According to r2SCAN+rVV10, the reaction RuCp2 → C10H9Ru* + H* (by C-H scission; RuCp2 = bis(cyclopentadienyl)ruthenium) at a full inhibitor layer of 3-hexyne (bound by hexyne → C6H9* + ½ H2; 2.7 per nm²), less one molecule per cell, on bare Cu(111) surface (cell footprint 1.48 nm²) (remark: not checked against measurements; the inhibitors move aside, over an unknown barrier) has a ΔE_r for forming the adsorbed products from the non-interacting reactants of -0.52 eV.

According to HSE06-D3(BJ)//r2SCAN+rVV10, the reaction Mo(NMe2)3* + H2 → MoH(NMe2)2* + HNMe2 on amorphous Si3N4 with 4.3 NH2 and 4.3 NH per nm², carrying the product of N-H* + Mo(NMe2)4 → N-Mo(NMe2)3* + HNMe2 (1.16 nm² cell) (remark: not checked against measurements; a structure isn't fully relaxed; its edge-sharing tetrahedra may be unusually reactive; one patch of a glass that a learned potential made; the reference surface relaxed to a lower form; the slab has a lower form) has a ΔE_r for forming the adsorbed products from the non-interacting reactants of 0.26 eV, a reaction energy between isolated reactants and isolated products of 0.87 eV and a reaction energy for desorption of the gaseous product of 0.61 eV.

According to PBE0-D3(BJ) on r2SCAN+rVV10 geometries, the reaction B-O + H2 → B-H + H-O of one molecule with one B-O bond in borophosphosilicate glass (Si28B6P4O75, B:P:Si = 3:2:14) (minimum over the sampled bonds of this type) (remark: the same calculation in r2SCAN+rVV10 missed its lab check on reaction energies; the glass is a bond-switching model) has a reaction energy ΔE referenced to the isolated molecule and the bare glass, negative if favorable of 0.32 eV.

According to RPBE//rev-vdW-DF2, the surface reaction CHNH_ads → HCN_ads + H_ads on single-crystal Mo(321) (remark: not checked against measurements) has a Δ_rE for separately adsorbed species of -0.81 eV.

At the r2SCAN+rVV10//rev-vdW-DF2 level, CH2OH(ads) → HCHO(ads) + H(ads) on CoSi(100) with mixed Co/Si termination (remark: not checked against measurements; the slab's lower magnetic state isn't used) shows a Δ_rE for separately adsorbed species of -0.28 eV.

At the RPBE//rev-vdW-DF2 level, the reaction WCp2* → W(cyclo[CCHCHCHCH])(Cp)* + H* on W(110) (remark: this method puts whole depositions too far uphill) shows a Δ_rE for separately adsorbed species of -0.84 eV.

At the HSE06-D3(BJ)//r2SCAN+rVV10 level, the reaction O-H* + Hf(NMe2)4 → O-Hf(NMe2)3* + HNMe2 (Hf(NMe2)4 = tetrakis(dimethylamido)hafnium) at a full inhibitor layer of acetic acid (bound by AcOH + OH* → C2H3O2* + H2O; 3.4 per nm²) on amorphous SiO2 surface with an OH density of 4.1 nm⁻² (cell footprint 1.45 nm²) (remark: not checked against measurements; one patch of a glass that a learned potential made; the slab has a lower form) shows a ΔE_r for forming the adsorbed products from the non-interacting reactants of -1.06 eV and a reaction energy between isolated reactants and isolated products of -0.98 eV.

At the rev-vdW-DF2 level, Pt(CH2)* → Pt* + CH2* on the Si-terminated PtSi(011) surface (b < a < c) (remark: this method puts whole depositions too far uphill) shows a Δ_rE for separately adsorbed species of 0.29 eV.

According to rev-vdW-DF2, the reaction SiCl2F* → SiCl2* + F* on Si-terminated CoSi2(111) (remark: not checked against measurements) has a Δ_rE for separately adsorbed species of 0.34 eV.

According to r2SCAN+rVV10//rev-vdW-DF2, the dissociation of adsorbed AlH(CH3)2F into adsorbed AlH(CH3)F and CH3 on the Al-terminated Al3Ta(110) surface (remark: this method puts whole depositions too far uphill) has a Δ_rE for separately adsorbed species of -0.20 eV.

At the optB88-vdW//rev-vdW-DF2 level, AlH3F(ads) → AlH3(ads) + F(ads) on IrAl(110) with mixed Al/Ir termination (remark: this method puts whole depositions too far uphill; a bond is so stretched that an adsorbate may be little more than its pieces) shows a Δ_rE for separately adsorbed species of 1.17 eV.

According to r2SCAN+rVV10//rev-vdW-DF2, the reaction ring-C6* → chain-C6* on Si-terminated IrSi(011) (axes b < a < c) (chain-C6: a chain of bare carbon atoms, ring-C6: a ring of bare carbon atoms) (remark: not checked against measurements) has a Δ_rE for separately adsorbed species of 0.01 eV.

According to RPBE//rev-vdW-DF2, the elementary step CH3CH* + O* → CH2CH* + OH* on Ni(111) (remark: not checked against measurements) has a Δ_rE for separately adsorbed species of 0.33 eV.

At the r2SCAN+rVV10 level, the reaction RuCpEt(CO)2 → Ru(C5H5)Et(CO)* + CO (RuCpEt(CO)2 = dicarbonyl(cyclopentadienyl)(ethyl)ruthenium) on amorphous TiO2 surface with an OH density of 4.1 nm⁻² (cell footprint 1.46 nm²) (remark: not checked against measurements; one patch of a glass that a learned potential made) shows a ΔE_r for forming the adsorbed products from the non-interacting reactants of 0.86 eV, a reaction energy between isolated reactants and isolated products of 1.16 eV and a reaction energy for desorption of the gaseous product of 0.30 eV.

According to PBE0-D3(BJ) on r2SCAN+rVV10 geometries, the reaction Si-CH3 + NH3 → Si-NH2 + CH4 of one molecule with one Si-CH3 bond in amorphous carbon-doped silicon oxide (SiCOH) with a methyl/Si molar ratio of unity (represented by Si22C22O33H66) (3-bond average, typical sites) (remark: the same calculation in r2SCAN+rVV10 missed its lab check on reaction energies; the glass is a bond-switching model) has an energy of reaction (referenced to the free gas and pristine glass, with the byproduct desorbed to the gas phase, negative when favorable) of -0.64 eV.

At the optB88-vdW//rev-vdW-DF2 level, the reaction RuO(EtCp)* → Ru(EtCp)* + O* on Ru(0001) (remark: this method puts whole depositions too far uphill) shows a Δ_rE for separately adsorbed species of -0.61 eV.

At the RPBE//r2SCAN+rVV10 level, the reaction BH2* → BH* + H* (decomposition of an adsorbed fragment; the group's H moves to a surface Si atom that is three or more bonds from its site, and its B atom bonds to a surface Si atom that is two bonds from its site) at the two atoms of one dimer (Si-BH2 and Si-H) on otherwise clean Si(001)-2×1 with its in-plane lattice constant strained by +1.5% (cell cross-section 2.44 nm² parallel to the surface) (remark: not checked against measurements; a bare dimer is flat rather than buckled in some state; on this stretched face a flat dimer may be lower; other bonds change too; the surface rearranged as it relaxed) shows an energy change of the reaction of -0.43 eV.

According to r2SCAN+rVV10//rev-vdW-DF2, the reaction MoCl2* + H* → MoCl* + HCl* on Mo/Si-terminated tetragonal MoSi2(110) (remark: this method puts whole depositions too far uphill) has a Δ_rE for separately adsorbed species of 2.05 eV.

According to r2SCAN+rVV10, the reaction N-H* + MoCl5 → N-MoCl4* + HCl on amorphous Si2N2O with 1.7 NH2, 3.4 OH and 3.4 NH per nm² (1.18 nm² cell) (remark: not checked against measurements; its edge-sharing tetrahedra may be unusually reactive; one patch of a glass that a learned potential made; the adsorbed by-product has given its proton to another atom; the slab has a lower form) has a ΔE_r for forming the adsorbed products from the non-interacting reactants of -1.31 eV and a reaction energy for desorption of the gaseous product of 0.93 eV.

According to RPBE//rev-vdW-DF2, the dissociation step *RhCl(PF3) → *RhCl + *PF3 on O/Rh(111) with 6.0 O atoms per nm² already on the surface (1.01 nm² of surface per periodic cell) (remark: this method puts whole depositions too far uphill) has a Δ_rE for separately adsorbed species of -0.25 eV.

According to optB88-vdW//r2SCAN+rVV10, the reaction [C4H4N]* + Hf(NMe2)4 → NMe2* + [C4H4N]Hf(NMe2)3 (Hf(NMe2)4 = tetrakis(dimethylamido)hafnium) at a full inhibitor layer of pyrrole (bound by pyrrole + OH* → C4H4N* + H2O; 3.3 per nm²) on amorphous HfO2 with 6.7 OH per nm² (1.19 nm² cell) (remark: not checked against measurements; in the adsorbed product the ligand only bridges to the surface; one patch of a glass that a learned potential made; other bonds change too) has a ΔE_r for forming the adsorbed products from the non-interacting reactants of -0.72 eV.

According to ωB97M-V//r2SCAN+rVV10, the reaction O-H* + SiH(NMe2)3 → O-SiH(NMe2)2* + HNMe2 (first ligand exchange) on hydroxylated α-Al2O3(0001), with 15.3 bridging OH per nm² (1.37 nm² cell) (remark: not checked against measurements) has an energy of the separated products relative to the separated reactants of -0.95 eV, a pre-desorption reaction energy, from separated reactants to adsorbed products of -1.22 eV and an energy cost of desorbing the gaseous product from the surface of 0.27 eV.

According to HSE06-D3(BJ)//r2SCAN+rVV10, the reaction Ru(EtCp)2 → C14H17Ru* + H* (by C-H scission, and then H2O leaves to the gas; Ru(EtCp)2 = bis(ethylcyclopentadienyl)ruthenium) at a full inhibitor layer of ethanol (bound by EtOH + OH* → C2H5O* + H2O; 5.6 per nm²), less one molecule per cell, on Cu2O(100) with 5.6 bridging OH/nm² (model of native copper oxide) (cell footprint 1.43 nm²) (remark: not checked against measurements) has a ΔE_r for forming the adsorbed products from the non-interacting reactants of 0.64 eV and a reaction energy between isolated reactants and isolated products of 0.91 eV.

At the rev-vdW-DF2 on r2SCAN+rVV10 geometries level, the reaction Ge-S + H2O → Ge-OH + H-S of one molecule with one Ge-S bond in GeS2 glass (attack at the Ge of one GeS4 unit, 2.26 Å bond taken as typical, leaving S shared by 2 Ge with a bridging angle of 82°) (remark: the same calculation in r2SCAN+rVV10 missed its lab check on reaction energies; a learned potential made the glass) shows a reaction energy ΔE referenced to the isolated molecule and the bare glass, negative if favorable of 0.17 eV.

At the rev-vdW-DF2 level, CH2NH2(ads) → CHNH2(ads) + H(ads) on RhAl(110) with mixed Al/Rh termination (remark: not checked against measurements) shows a Δ_rE for separately adsorbed species of 0.05 eV.

According to optB88-vdW//rev-vdW-DF2, the reaction CHCHO* → C2H2* + O* on Pt(111) (remark: not checked against measurements) has a Δ_rE for separately adsorbed species of 0.48 eV.

According to rev-vdW-DF2, the reaction CH2CH* → CH2* + CH* on Ni/Si-terminated NiSi(010) (axes b < a < c) (remark: not checked against measurements) has a Δ_rE for separately adsorbed species of -0.25 eV.

At the rev-vdW-DF2 level, CH3N(C)CH2CH2NC(ads) → CH3N(C)CH2CHNC(ads) + H(ads) on CoAl(110) with mixed Al/Co termination (remark: not checked against measurements) shows a Δ_rE for separately adsorbed species of 0.01 eV.

At the optB88-vdW//rev-vdW-DF2 level, the reaction Ni(Cp)* → Ni(cyclo[CCHCHCHCH])* + H* on Al/Ni-terminated NiAl(110) precovered with 3.2 I per nm² (0.94 nm² cell) (remark: this method puts whole depositions too far uphill) shows a Δ_rE for separately adsorbed species of 1.09 eV.

At the RPBE//rev-vdW-DF2 level, the reaction CH2CC* → CHCC* + H* on Ir(211) (remark: not checked against measurements) shows a Δ_rE for separately adsorbed species of 0.39 eV.

According to rev-vdW-DF2, the reaction CoCp(CO)2* + O* → Co(cyclo[CCHCHCHCH])(CO)2* + OH* on Co(0001) (remark: this method puts whole depositions too far uphill) has a Δ_rE for separately adsorbed species of 0.22 eV.

According to optB88-vdW//rev-vdW-DF2, the surface reaction Al(CH3CH(CH2)CH3)3F(ads) + RuF4(ads) → Al(CH3CH(CH2)CH3)2F(ads) + Ru(CH3CH(CH2)CH3)F4(ads) on RuAl(100) with Al termination (remark: this method puts whole depositions too far uphill) has a Δ_rE for separately adsorbed species of 0.13 eV.